We ran LDA on HfTiSSe3 [Pm] and found that its density of states within about 0.2 eV of the Fermi level is 0.187 states/eV per atom.
We ran vdW-DF3-opt2 on TaNi2Al3 (110) [#123] (8.1 Å thick) and found that its density of states within about 0.2 eV of the Fermi level is 0.609 states/eV per atom.
We ran PBEsol on Y3Co (001) [#62] (9.3 Å thick) and found that its density of states within about 0.2 eV of the Fermi level is 1.327 states/eV per atom.
We ran PBEsol on a (001) film of Ta2W (about 10 Å thick) and found that its density of states within about 0.2 eV of the Fermi level is 0.840 states/eV per atom.